Calculations on Mg<sub>3</sub>Ag<sub>2</sub>Zn (Cmmm, #65) with r2SCAN yield a volumetric mass density of 5.509 g cm⁻³, an avg. NN distance r<sub>NN</sub> of 2.842 Å, a lattice parameter along the a axis of 4.671 Å, a lattice parameter b of 14.02 Å, a lattice constant c of 3.260 Å and a mean Ag-site bond distance (CN = 14) of 3.039 Å.
Calculations on Mn6InGaC2 (Fm-3m) (+2% uniaxial strain along [001]) with r2SCAN yield a volumetric mass density of 6.768 g cm⁻³, an avg. NN distance r<sub>NN</sub> of 2.181 Å, a shortest bond length from C to its first coordination sphere of 2.005 Å, a longest center-to-vertex distance in the C coordination polyhedron of 2.053 Å and an average lateral strain of -0.362 %.
Calculations on HfNb<sub>3</sub>Si<sub>2</sub>C<sub>6</sub> (P3m1, #156) with r2SCAN yield a volumetric mass density of 6.137 g cm⁻³, an avg. NN distance r<sub>NN</sub> of 1.991 Å, a lattice parameter along the a axis of 3.307 Å, a lattice constant c of 16.73 Å and a mean Nb-site bond distance (CN = 4) of 2.077 Å.
Calculations on YRuRhAs<sub>2</sub> (I-4m2, #119) with PBEsol yield a volumetric mass density of 8.633 g cm⁻³, an avg. NN distance r<sub>NN</sub> of 2.568 Å, a lattice parameter along the a axis of 4.061 Å, a lattice constant c of 10.33 Å and a mean Y-site bond distance (CN = 16) of 3.209 Å.
Calculations on Zn2In3AlO8 (R-3m) with r2SCAN yield a volumetric mass density of 6.288 g cm⁻³, an avg. NN distance r<sub>NN</sub> of 2.004 Å, a lattice parameter along the a axis of 6.201 Å, a lattice constant c of 14.99 Å and a mean Zn-site bond distance (CN = 4) of 2.024 Å.
Calculations on Pd4AgAu3 (R-3m) with r2SCAN yield a volumetric mass density of 14.47 g cm⁻³, an avg. NN distance r<sub>NN</sub> of 2.832 Å, a lattice parameter along the a axis of 5.681 Å, a lattice constant c of 13.85 Å, a mean Ag–neighbor distance (12 nearest neighbors) of 2.836 Å and a mean Au–neighbor distance (12 nearest neighbors) of 2.836 Å.
Calculations on CaGeP2 (I-42d) with r2SCAN yield a volumetric mass density of 3.145 g cm⁻³, an avg. NN distance r<sub>NN</sub> of 2.455 Å, a lattice parameter along the a axis of 6.674 Å, a lattice constant c of 8.280 Å and a mean Ca-site bond distance (CN = 4) of 2.891 Å.
Calculations on AgSnSb (Ima2) with PBEsol yield a volumetric mass density of 8.291 g cm⁻³, an avg. NN distance r<sub>NN</sub> of 2.952 Å and a mean Sn–neighbor distance (15 nearest neighbors) of 3.414 Å.
With r2SCAN, we obtain for Ti<sub>2</sub>SiC (R3m, #160) a volumetric mass density of 4.378 g cm⁻³, an avg. NN distance r<sub>NN</sub> of 2.252 Å, a lattice parameter along the a axis of 3.027 Å, a lattice constant c of 19.48 Å and a mean Si-site bond distance (CN = 13) of 2.898 Å.
With r2SCAN, we obtain for V2FeW (P4/mmm) a volumetric mass density of 10.86 g cm⁻³, an avg. NN distance r<sub>NN</sub> of 2.570 Å, a mean W–neighbor distance (8 nearest neighbors) of 2.570 Å and a mean Fe–neighbor distance (8 nearest neighbors) of 2.570 Å.
Calculations on Mg<sub>2</sub>Ta<sub>2</sub>IBr<sub>7</sub> (Cm, #8) with r2SCAN+D3(BJ) yield a volumetric mass density of 5.745 g cm⁻³, an avg. NN distance r<sub>NN</sub> of 2.650 Å, a lattice parameter along the a axis of 12.70 Å, a lattice parameter b of 7.195 Å, a lattice constant c of 9.182 Å and a conventional unit cell angle β of 130.9 deg.
Measurements on F2 (solid) at ambient pressure find a density of 1.9 g/cm³. Calculations on F (I4/m, #87) (at 0.5 GPa) with r2SCAN+D3(BJ) yield a volumetric mass density of 2.146 g cm⁻³.
With HSE06, we obtain for CsZnInBr<sub>4</sub>Cl<sub>2</sub> (C2, #5) a volumetric mass density of 3.622 g cm⁻³, an avg. NN distance r<sub>NN</sub> of 2.667 Å, a lattice parameter along the a axis of 6.665 Å, a lattice parameter b of 11.94 Å, a lattice constant c of 8.128 Å and a conventional unit cell angle β of 93.82 deg.
With r2SCAN, we obtain for HfMn<sub>2</sub>O<sub>6</sub> (P-31m, #162) (remark: not the ground state) a volumetric mass density of 6.931 g cm⁻³, an avg. NN distance r<sub>NN</sub> of 1.908 Å, a lattice parameter along the a axis of 4.845 Å, a lattice constant c of 4.529 Å and a mean Hf-site bond distance (CN = 6) of 2.098 Å.
With r2SCAN, we obtain for Ga<sub>3</sub>AsN<sub>2</sub> (I-4m2, #119) a volumetric mass density of 5.935 g cm⁻³, an avg. NN distance r<sub>NN</sub> of 2.068 Å, a lattice parameter along the a axis of 3.477 Å, a lattice constant c of 14.45 Å and a mean N-site bond distance (CN = 4) of 2.016 Å.
With r2SCAN, we obtain for Mg<sub>2</sub>Sc<sub>2</sub>Cu<sub>3</sub> (R-3m, #166) a volumetric mass density of 4.410 g cm⁻³, an avg. NN distance r<sub>NN</sub> of 2.619 Å, a lattice parameter along the a axis of 4.582 Å, a lattice constant c of 20.45 Å and a Cu-site bond distance averaged over the first neighbor shell of 2.863 Å.
Calculations on MgAgBi (P4/nmm, #129) with r2SCAN yield a volumetric mass density of 7.998 g cm⁻³, an avg. NN distance r<sub>NN</sub> of 2.974 Å, a lattice parameter along the a axis of 4.524 Å, a lattice constant c of 6.921 Å and a mean Bi-site bond distance (CN = 9) of 3.102 Å.
Calculations on Ca<sub>9</sub>Te<sub>2</sub>Se (C2/m, #12) with r2SCAN yield a volumetric mass density of 2.474 g cm⁻³, an avg. NN distance r<sub>NN</sub> of 3.256 Å, a lattice parameter along the a axis of 7.231 Å, a lattice parameter b of 12.52 Å, a lattice constant c of 10.58 Å and a conventional unit cell angle β of 103.2 deg.
Calculations on Sr<sub>2</sub>CaTe<sub>3</sub> (P-3m1, #164) with r2SCAN yield a volumetric mass density of 4.596 g cm⁻³, an avg. NN distance r<sub>NN</sub> of 3.284 Å, a lattice parameter along the a axis of 4.669 Å, a lattice constant c of 11.45 Å and a mean Te-site bond distance (CN = 6) of 3.303 Å.
With r2SCAN+rVV10, we obtain for CdPb<sub>2</sub>I<sub>6</sub> (C2/m, #12) a volumetric mass density of 5.857 g cm⁻³, an avg. NN distance r<sub>NN</sub> of 3.106 Å, a lattice parameter along the a axis of 16.17 Å, a lattice parameter b of 4.429 Å, a lattice constant c of 10.48 Å and a conventional unit cell angle β of 103.4 deg.
With r2SCAN, we obtain for Ca<sub>4</sub>Au<sub>4</sub>Sb<sub>3</sub>As (Imm2, #44) a volumetric mass density of 7.738 g cm⁻³, an avg. NN distance r<sub>NN</sub> of 2.828 Å, a lattice parameter along the a axis of 4.592 Å, a lattice parameter b of 16.30 Å, a lattice constant c of 7.964 Å and a mean Sb-site bond distance (CN = 3) of 2.675 Å.
Calculations on Sc<sub>3</sub>Pd<sub>2</sub>Ga<sub>3</sub>Si (P-62m, #189) with PBEsol yield a volumetric mass density of 6.367 g cm⁻³, an avg. NN distance r<sub>NN</sub> of 2.655 Å, a lattice parameter along the a axis of 7.078 Å, a lattice constant c of 3.516 Å and a mean Ga-site bond distance (CN = 4) of 2.605 Å.
Calculations on Zn<sub>7</sub>P (Fm-3m, #225) with r2SCAN yield a volumetric mass density of 6.976 g cm⁻³, an avg. NN distance r<sub>NN</sub> of 2.740 Å, a lattice parameter along the a axis of 7.749 Å and a mean Zn-site bond distance (CN = 12) of 2.740 Å.
Calculations on VNb<sub>2</sub>Mo<sub>5</sub> (I4/mmm, #139) with r2SCAN yield a volumetric mass density of 9.393 g cm⁻³, an avg. NN distance r<sub>NN</sub> of 2.740 Å, a lattice parameter along the a axis of 6.325 Å, a lattice constant c of 6.333 Å and a mean V-site bond distance (CN = 8) of 2.740 Å.